{"formula": "tetragonal Pd2BaGe2", "sg": "I4/mmm, no. 139", "xc": "GGA-PBEsol", "volume per atom [Å3/atom]": 21.2}
{"formula": "tetragonal AlInSb2", "sg": "I-42d, no. 122", "case": "carriers: holes", "xc": "PBEsol, with HSE06's band energies", "hole mobility μh along the most favorable axis, calculated with full matrix elements [cm2/V·s]": 500, "μp in the basal plane of a uniaxial (tetragonal, trigonal or hexagonal) crystal [cm2/V·s]": 500, "μh along c (tetragonal, trigonal or hexagonal) [cm2/V·s]": 500, "p-type weighted mobility μp(md*/m0)^(3/2) [cm2/V·s]": 170, "hole transport lifetime τtr [fs]": 100, "thermopower magnitude at a hole density of 10¹⁸ cm⁻³ from the same model [uV/K]": 380}
{"formula": "rhombohedral Al3ZnNi5Ge", "sg": "R3m, no. 160", "case": "spin-orbit: if heavy", "xc": "phonons alone in r2SCAN, at 300 K", "phonon-limited electrical resistivity at 300 K [uOhm cm]": 10.97, "electron mean free path λ at 300 K (r2SCAN, with any SOC correction) [nm]": 9.2}
{"formula": "tetragonal Ga2BeGeN4", "sg": "I-42m, no. 121", "xc": "HSE", "computed min. direct gap [eV]": 3.85}
{"formula": "tetragonal GaZn2AgSe4", "sg": "I-42m, no. 121", "xc": "r²SCAN", "density [g/cm^3]": 5.45, "formation energy with respect to competing phases [meV per atom]": 9, "cohesive energy Ec [eV per atom]": 3.03}
{"formula": "tetragonal Ga6AuY", "sg": "P4/mmm, no. 123", "xc": "r²SCAN", "compression modulus [GPa]": 85}
{"formula": "tetragonal Sc6NiN4(114) surface", "sg": "I4/mmm, no. 139", "case": "spin polarisation off", "xc": "r²SCAN", "electron work function [eV]": 2.66}
{"formula": "tetragonal Be5SeS4", "sg": "I-4m2, no. 119", "xc": "DD-RSH-CAM with spin-orbit coupling", "offset of the lowest direct gap above the band gap calculated with DD-RSH-CAM [eV]": 0.15}
{"formula": "orthorhombic SnCu5Th(010) surface", "sg": "Pnma, no. 62", "xc": "r2SCAN+rVV10", "surface energy σ [J/m²]": 1.69}
{"formula": "tetragonal PtMg2H", "sg": "I4/mcm, no. 140", "xc": "r²SCAN", "compression modulus [GPa]": 96}
{"formula": "orthorhombic NiReTaB2", "sg": "Imm2, no. 44", "case": "spin-orbit: if heavy", "xc": "Eliashberg theory (on r2SCAN's linear response, with PBEsol's spin-orbit correction)", "isotropic Eliashberg Tc (r2SCAN, SOC-corrected where applicable) [K]": 0.0, "anisotropic Eliashberg Tc (r2SCAN, with any spin-orbit correction) [K]": 0.0, "EPC constant λ (r2SCAN, SOC-corrected where applicable)": 0.15, "r2SCAN logarithmically averaged phonon energy ħω_log, with the spin-orbit coupling correction if any [meV]": 24.1, "electronic heat capacity coefficient calculated with r2SCAN, after any correction for spin-orbit interaction [mJ/(mol K²)]": 1.66, "λep⟨(ħω)²⟩ in r²SCAN, including any correction for spin–orbit coupling [meV²]": 197}
{"formula": "orthorhombic Ag4Pd4YLu", "sg": "Amm2, no. 38", "case": "spin-orbit: if heavy", "xc": "the bands' velocities (r2SCAN, with PBEsol's spin-orbit correction)", "unscreened free-carrier plasma energy (r2SCAN meta-GGA, any SOC correction included) [eV]": 3.61}
{"formula": "orthorhombic AgGe2P3", "sg": "Cmc2_1, no. 36", "xc": "HSE06+D3", "net spin moment [μB per atom]": 0.00}
{"formula": "BePt4S5", "sg": "P42/m", "xc": "r²SCAN", "compression modulus [GPa]": 125}
{"formula": "hexagonal CoTc6Mo", "sg": "P-6m2, no. 187", "xc": "r²SCAN", "maximum local magnetic moment [μ_B]": 1.02, "saturation magnetisation μ_0M_s [T]": 0.00, "absolute spin polarisation at the Fermi level [%]": 0.00, "lowest energy among non-FM spin configurations, referenced to FM [meV per magnetic atom]": -9.2}
{"formula": "monoclinic Rh5Al3Mn2Be2Se16", "sg": "P2/m, no. 10", "xc": "r²SCAN", "formation energy per atom [eV per atom]": -0.75}